formula & symmetry & system & theory & remark & result \\
\hline
triclinic VN2F4 & P-1, triclinic & - & DFT-LDA & - & frequency of the lowest Γ-point optical mode (negative values denote imaginary frequencies) 47.55 cm-1 \\
triclinic GaCl3 (gallium trichloride) & P-1, triclinic & at 1.5 GPa & DD-r2SCANH+SOC & - & computed energy band gap 6.97 eV \\
orthorhombic Y2Ir2In intermetallic & Immm, orthorhombic & - & DFT-LDA & - & formation energy per atom -0.78 eV/atom \\
WTiSiGe & Pmm2 & - & r²SCAN & - & electron-phonon coupling constant λ 0.444; mean free path of electrons at room temperature 6.109 nm \\
orthorhombic VPSe & Immm, orthorhombic & - & BEEF-vdW & - & magnetic moment 0.12 μ_B/atom \\
tetragonal Cr2IrAu5 intermetallic & I4/mmm, tetragonal & - & r²SCAN & - & volume per atom 16.3 Å^3/atom \\
Zn2Cu & P4/nmm & - & HISS & - & volume per atom 13.6 Å^3/atom \\
rhombohedral Mg2HfTiO6 (magnesium hafnium titanium oxide) & R3, rhombohedral & uniaxially strained by +1.5% along [0001] & r2SCAN-L & - & volume per atom 10.8 Å^3/atom \\
Pd2Tl3 & P-3m1 & -2.4% biaxial strain in the (10-10) plane & TM & - & density of states within about 0.2 eV of the Fermi energy 0.289 states/eV per atom; elastic strain energy 10.62 meV/atom; mean in-plane stress σ∥ (positive = tensile) -3.165 GPa \\
tetragonal NbCo3Al2 intermetallic & P4/mmm, tetragonal & - & SevenNet-0 (machine-learned potential) & - & elastic modulus C44 59.12 GPa; isotropic Poisson ratio (VRH) 0.405; polycrystalline longitudinal sound velocity 5.960 km/s; transverse sound velocity vt of the polycrystalline aggregate 2.384 km/s; Debye temperature (elastic) 344.8 K \\
monoclinic Sr4AgAs (strontium silver arsenide) & P2/m, monoclinic & - & HSE06+D3(BJ) & - & density of states within about 0.2 eV of the Fermi energy 0.406 states/eV per atom; Hill-averaged shear modulus GH 7.53 GPa; E_VRH 20.05 GPa; isotropic Poisson ratio (VRH) 0.332; polycrystalline longitudinal sound velocity 2.851 km/s; transverse sound velocity vt of the polycrystalline aggregate 1.431 km/s \\
tetragonal ordered Ga0.2Al0.8P & I-4, tetragonal & - & r2SCAN+D3(BJ) & - & computed direct band gap 2.403 eV \\
ScPtIn & P-62m & - & HISS+SOC & - & computed energy band gap 0.00 eV \\
monoclinic CuHgGaTe3 (copper mercury gallium telluride) & Cm, monoclinic & - & SCAN+rVV10 & doubtful: it includes the strain energy of another functional's geometry & formation energy per atom -0.21 eV/atom \\
tetragonal HfAgCu intermetallic & P4/nmm, tetragonal & - & HSE & - & volume per atom 16.9 Å^3/atom \\
monoclinic ordered LaSn0.25Ge0.75 & Cm, monoclinic & (010) plane strained biaxially by -1% & r²SCAN & - & volume per atom 28.1 Å^3/atom \\
monoclinic InGaTe3 (indium gallium telluride) & P21/m, monoclinic & - & DFT-LDA & - & formation energy per atom -0.21 eV/atom \\
hexagonal SrPt2Cd3 intermetallic & P6/mmm, hexagonal & - & SevenNet-l3i5 (machine-learned potential) & without LO-TO splitting & maximum zone-center phonon frequency (no LO-TO splitting) 183 cm-1 \\
Pd3PtAg4 & C222 & - & HISS & - & volume per atom 16.2 Å^3/atom \\
tetragonal NaK2Br3 (sodium potassium bromide) & I4/mmm, tetragonal & - & PET-MAD-S 1.6 (machine-learned potential) & - & frequency of the lowest Γ-point optical mode (negative values denote imaginary frequencies) 34.64 cm-1 \\
hexagonal WCu2 intermetallic & P6/mmm, hexagonal & - & BEEF-vdW & - & density of states within about 0.2 eV of the Fermi energy 0.992 states/eV per atom; mean carrier speed at the Fermi energy 2.710 10⁵ m/s \\
orthorhombic Cu2ZnGeSe2Te2 & Fmm2, orthorhombic & - & LAK & - & density of states within about 0.2 eV of the Fermi energy 0.044 states/eV per atom \\
trigonal barium disilicide & P-3m1, trigonal & (11-20)-plane biaxial strain: -2.25%, cell clamped out of plane & DFT-LDA & doubtful & ⟨ρλ⟩ (orientational average) 21.66 10⁻¹⁶ Ω m² \\
rhombohedral RbMg4Sb3 (rubidium magnesium antimonide) & R-3m, rhombohedral & - & PET-MAD-S 1.6+D3(BJ) (machine-learned potential) & - & bulk modulus K 30 GPa \\
hexagonal CuScSn intermetallic & P63mc, hexagonal & - & MS2 & - & computed energy band gap 0.00 eV \\
tetragonal CaMnRhP2 (calcium manganese rhodium phosphide) & I-4m2, tetragonal & uniaxially strained by +1% along [100], zero transverse strain & r²SCAN & without LO-TO splitting & maximum zone-center phonon frequency (no LO-TO splitting) 389 cm-1 \\
Zr3Ir6FeCo2 & C2/m & - & PET-OMat-S (machine-learned potential) & not the ground state & formation energy per atom -0.54 eV/atom \\
cubic Y6InBiO2 (yttrium indium bismuth oxide) & Fm-3m, cubic & - & AM05 & - & density of states within about 0.4 eV of the Fermi energy 0.825 states/eV per atom; alloy formation enthalpy from the Pm-3m parent compounds Y3InO and Y3BiO 2.828 meV/atom \\
C2GeSi7 & R3m & - & SCAN+rVV10 & - & density of states within about 0.2 eV of the Fermi energy 0.104 states/eV per atom \\
cubic CuSnBi intermetallic & F-43m, cubic & at 4.5 GPa & DFT-LDA & - & frequency of the lowest Γ-point optical mode (negative values denote imaginary frequencies) 100.5 cm-1 \\
triclinic LuMoO4Cl & P-1, triclinic & - & optPBE-vdW & - & computed direct band gap 3.093 eV \\
rhombohedral SrCa3Pb6Ga2 intermetallic & R3m, rhombohedral & - & HSE & - & formation energy per atom -0.32 eV/atom \\